Within rev-vdW-DF2 on r²SCAN+rVV10 geometries, the reaction Si-O + H2 → Si-H + H-O of one molecule with one Si-O bond in SiO2 (amorphous, densified) (lowest identified by screening such bonds) (remark: the same calculation in r2SCAN+rVV10 missed its lab check on reaction energies; the glass is a bond-switching model) is found to have a reaction energy (from the free gas and the empty glass, negative if favourable) of 0.28 eV. the reaction cyclo[C(CH3)CH2CH2CH2CH2]* → cyclo[C(CH3)CH2CH2CH2CH]* + H* on Ir(100) was studied in RPBE//rev-vdW-DF2 (remark: not checked against measurements), where its reaction energy (each species adsorbed separately) equals -0.53 eV.